DFT (LDA) gives Rb2CuPo2 (Ibam, no. 72) a DOS near E_F (about ±0.2 eV) of 0.905 states/eV per atom.

MS0 gives V6C3B (R3) (remark: doubtful: it includes the strain energy of another functional's geometry) a ΔH_f of -0.42 eV atom⁻¹.

SevenNet-l3i5 (machine-learned potential) gives PdAgB2F8 (P-3m1, no. 164) (remark: without LO-TO splitting) a highest phonon wavenumber at q = 0 (without LO–TO splitting) of 1049 1/cm.

In the lab, B (β-rhombohedral, R-3m) shows a hole mass of 1.8 m_e. optB88-vdW gives α-rhombohedral B a directional harmonic mean hole mass ⟨1/m_h*⟩⁻¹ of 0.298 m0.

r2SCAN+SOC predicts that Ir2Pd2CoNi3Si4 (Fmm2, no. 42) (+2.25% [010]/[100] shear strain) has a DOS near E_F (about ±0.4 eV) of 0.490 states/eV per atom.

MACE-MPA-0 (machine-learned potential) gives TiHfCr (Imma, no. 74) a K_0 of 138 GPa.

DFT (r2SCAN) predicts that TiRh3 (Pm-3m) (+5.4% shear strain between [110] and [001]) has a DOS near E_F (about ±0.2 eV) of 0.880 states/eV per atom, a Fermi velocity averaged over the Fermi surface of 4.169 10⁵ m/s, an E(ε) − E(0) of 22.53 meV per atom and a stress in shear of 9.606 GPa.

PET-OMat-S (machine-learned potential) gives KNaPH (P3m1, no. 156) (-1.5% strain applied along the [11-20] axis) an E(ε) − E(0) of 0.489 meV per atom and a tension-positive uniaxial stress of -0.457 GPa.

hybrid DFT (HSE06) predicts that RhMnNi2Se8 (C2/m, no. 12) (remark: not the ground state) has a DOS near E_F (about ±0.4 eV) of 0.251 states/eV per atom, a spin polarization near the Fermi level of 38.80 % and a largest local spin magnetic moment μ_spin of 3.673 μ_B.

PBEsol+DMFT gives L21 VNi2Al a largest screened d-shell local moment in the paramagnetic phase of 0.483 μ_B, a largest unscreened (instantaneous) d-shell local moment of 1.952 μ_B and an effective mass enhancement of 1.465.

PET-OMat-S (machine-learned potential) predicts that Co4P4Se3S (R3) has an elastic constant C44 of 123.1 GPa, a ν (Hill average) of 0.198, a polycrystalline longitudinal sound velocity of 6.753 km/s, an aggregate shear-wave velocity V_S of 4.144 km/s and an elastic-constant Debye temperature T_D of 561.7 K.

DFT-PBEsol predicts that CsAsCl6 (F-43m, no. 216) (using the CsVCl6 cell parameters) has an electron effective mass of 0.62 m0.